Q: What does r2SCAN+rVV10 give for vacancy-compensated Zn-doped Pca2₁ Hf0.5Zr0.5O2, Zn on 3.12% of cation sites and vacancies on 1.56% of O sites (zero stress, single Zr16Hf15ZnO63 SQS cell, homogeneous polarization switching with polar and spacer layers interchanged) (remark: this method missed its lab check; another path to the same state is lower; real films switch at far lower fields)?
A: The forward-switching intrinsic Ec, from the steepest gradient of the energy–polarization path is 17.3 MV/cm and the theoretical intrinsic coercivity from the steepest slope of the polarization-reversal path, backward is 14.7 MV/cm.

Q: What does LDA give for polar orthorhombic (Pca21) ZrO2 with Y on 6.25% of the cation sites and compensating vacancies on 1.56% of the O sites ((111) film at -2% biaxial strain, one quasi-random Zr30Y2O63 cell, uniform polarization reversal with oxygen crossing the cation planes, through Pbcm) (remark: the same calculation in r2SCAN+rVV10 missed its lab check; real films switch at far lower fields)?
A: The forward-switching intrinsic Ec, from the steepest gradient of the energy–polarization path is 14.5 MV/cm and the theoretical intrinsic coercivity from the steepest slope of the polarization-reversal path, backward is 13.4 MV/cm.

Task: estimate the r²SCAN result for the polar Pca2₁ phase of HfO2 with 6.25 cat.% Ta and N on 3.12% of anion sites (zero stress, single Hf30Ta2O62N2 SQS, homogeneous polarization switching via the tetragonal phase) (remark: the same calculation in r2SCAN+rVV10 missed its lab check; the tetragonal structure is distorted; real films switch at far lower fields).
Answer: forward-switching intrinsic Ec, from the steepest gradient of the energy–polarization path 15.7 MV/cm and theoretical intrinsic coercivity from the steepest slope of the polarization-reversal path, backward 20.1 MV/cm

Task: estimate the PBEsol result for wurtzite Al0.75Sc0.25N co-doped with Hf on 8.33% of cation sites and C on 8.33% of anion sites (σ = 0, Al32Sc12Hf4C4N44 SQS (one configuration), homogeneous P reversal, wurtzite → h-BN-like → inverted wurtzite) (remark: the same calculation in r2SCAN+rVV10 missed its lab check; real films switch at far lower fields).
Answer: forward-switching intrinsic Ec, from the steepest gradient of the energy–polarization path 10.1 MV/cm and theoretical intrinsic coercivity from the steepest slope of the polarization-reversal path, backward 7.9 MV/cm

Task: estimate the r2SCAN+rVV10 result for vacancy-compensated In-doped Pca2₁ HfO2, In on 12.5% of cation sites and vacancies on 3.12% of O sites (zero stress, single Hf28In4O62 SQS cell, homogeneous polarization switching with polar and spacer layers interchanged) (remark: this method missed its lab check; real films switch at far lower fields).
Answer: forward-switching intrinsic Ec, from the steepest gradient of the energy–polarization path 12.1 MV/cm and theoretical intrinsic coercivity from the steepest slope of the polarization-reversal path, backward 15.3 MV/cm

Task: estimate the r2SCAN+rVV10 result for vacancy-compensated Nd-doped Pca2₁ Hf0.5Zr0.5O2, Nd on 12.5% of cation sites and vacancies on 3.12% of O sites (no applied stress, one quasirandom Hf14Zr14Nd4O62 supercell, single-domain homogeneous reversal, Pbcm-mediated, O crossing from one side of the cation planes to the other) (remark: this method missed its lab check; real films switch at far lower fields).
Answer: forward-switching intrinsic Ec, from the steepest gradient of the energy–polarization path 19.0 MV/cm and theoretical intrinsic coercivity from the steepest slope of the polarization-reversal path, backward 32.1 MV/cm

Task: estimate the r²SCAN result for Mg-Ta co-doped wurtzite GaN with 25% Mg and 12.5% Ta on the cation sites (σ = 0, Ga30Mg12Ta6N48 SQS (one configuration), homogeneous P reversal, wurtzite → h-BN-like → inverted wurtzite) (remark: the same calculation in r2SCAN+rVV10 missed its lab check; real films switch at far lower fields).
Answer: forward-switching intrinsic Ec, from the steepest gradient of the energy–polarization path 23.9 MV/cm and theoretical intrinsic coercivity from the steepest slope of the polarization-reversal path, backward 23.1 MV/cm

Q: What does r²SCAN give for HfO2 in the polar orthorhombic Pca2_1 phase ((001)-oriented film under +2% epitaxial (biaxial) strain, coherent switching in which polar and spacer layers interchange) (remark: the same calculation in r2SCAN+rVV10 missed its lab check; real films switch at far lower fields)?
A: The forward-switching intrinsic Ec, from the steepest gradient of the energy–polarization path is 45.5 MV/cm and the theoretical intrinsic coercivity from the steepest slope of the polarization-reversal path, backward is 27.2 MV/cm.

Task: estimate the LDA result for tin-doped HfO2 in the polar Pca2_1 phase, Sn on 6.25% of cation sites (no applied stress, one quasirandom Hf30Sn2O64 supercell, single-domain homogeneous reversal, Pbcm-mediated, O crossing from one side of the cation planes to the other) (remark: the same calculation in r2SCAN+rVV10 missed its lab check; real films switch at far lower fields).
Answer: forward-switching intrinsic Ec, from the steepest gradient of the energy–polarization path 17.8 MV/cm and theoretical intrinsic coercivity from the steepest slope of the polarization-reversal path, backward 17.7 MV/cm

Task: estimate the LDA result for polar orthorhombic (Pca21) HfO2 with Ti on 18.8% of the cation sites (stress-free, one quasi-random Hf26Ti6O64 cell, uniform polarization reversal with the polar and spacer layers swapping roles) (remark: the same calculation in r2SCAN+rVV10 missed its lab check; real films switch at far lower fields).
Answer: forward-switching intrinsic Ec, from the steepest gradient of the energy–polarization path 12.1 MV/cm and theoretical intrinsic coercivity from the steepest slope of the polarization-reversal path, backward 14.2 MV/cm

Q: What does PBEsol give for vacancy-compensated Ca-doped Pca2₁ HfO2, Ca on 3.12% of cation sites and vacancies on 1.56% of O sites ((111) film with εxx = εyy = -3% in the film plane, one Hf31CaO63 SQS supercell, homogeneous reversal via space group Pbcm, O atoms traversing the cation planes) (remark: the same calculation in r2SCAN+rVV10 missed its lab check; real films switch at far lower fields)?
A: The forward-switching intrinsic Ec, from the steepest gradient of the energy–polarization path is 17.2 MV/cm and the theoretical intrinsic coercivity from the steepest slope of the polarization-reversal path, backward is 21.6 MV/cm.

Task: estimate the LDA result for polar orthorhombic (Pca21) HfO2 with Y on 12.5% of the cation sites and Ta on 12.5% of the cation sites (stress-free, one quasi-random Hf24Y4Ta4O64 cell, uniform polarization reversal with oxygen crossing the cation planes, through Pbcm) (remark: the same calculation in r2SCAN+rVV10 missed its lab check; real films switch at far lower fields).
Answer: forward-switching intrinsic Ec, from the steepest gradient of the energy–polarization path 18.3 MV/cm and theoretical intrinsic coercivity from the steepest slope of the polarization-reversal path, backward 19.4 MV/cm

Q: What does r²SCAN give for wurtzite GaN with compensating vacancies on 4.17% of the cation sites and compensating vacancies on 4.17% of the N sites (stress-free, Ga46N46 cell, uniform polarization reversal through the layered hexagonal structure) (remark: the same calculation in r2SCAN+rVV10 missed its lab check; real films switch at far lower fields)?
A: The forward-switching intrinsic Ec, from the steepest gradient of the energy–polarization path is 39.4 MV/cm and the theoretical intrinsic coercivity from the steepest slope of the polarization-reversal path, backward is 39.4 MV/cm.

Q: What does PBEsol give for polar orthorhombic (Pca21) HfO2 with Al on 6.25% of the cation sites, Sc on 6.25% of the cation sites and compensating vacancies on 3.12% of the O sites (stress-free, one quasi-random Hf28Al2Sc2O62 cell, uniform polarization reversal through the tetragonal structure) (remark: the same calculation in r2SCAN+rVV10 missed its lab check; the tetragonal structure is distorted; real films switch at far lower fields)?
A: The forward-switching intrinsic Ec, from the steepest gradient of the energy–polarization path is 11.5 MV/cm and the theoretical intrinsic coercivity from the steepest slope of the polarization-reversal path, backward is 31.8 MV/cm.

Q: What does r2SCAN+rVV10 give for Hf0.5Zr0.5O2 in the polar orthorhombic Pca2_1 phase ((001) film with εxx = εyy = +1% in the film plane, one Hf16Zr16O64 SQS supercell, homogeneous reversal via space group Pbcm, O atoms traversing the cation planes) (remark: this method missed its lab check; real films switch at far lower fields)?
A: The forward-switching intrinsic Ec, from the steepest gradient of the energy–polarization path is 15.4 MV/cm and the theoretical intrinsic coercivity from the steepest slope of the polarization-reversal path, backward is 15.5 MV/cm.

Task: estimate the r²SCAN result for polar orthorhombic (Pca21) HfO2 with La on 3.12% of the cation sites and Nb on 3.12% of the cation sites (no applied stress, one quasirandom Hf30LaNbO64 supercell, single-domain homogeneous reversal, Pbcm-mediated, O crossing from one side of the cation planes to the other) (remark: the same calculation in r2SCAN+rVV10 missed its lab check; real films switch at far lower fields).
Answer: forward-switching intrinsic Ec, from the steepest gradient of the energy–polarization path 18.4 MV/cm and theoretical intrinsic coercivity from the steepest slope of the polarization-reversal path, backward 19.0 MV/cm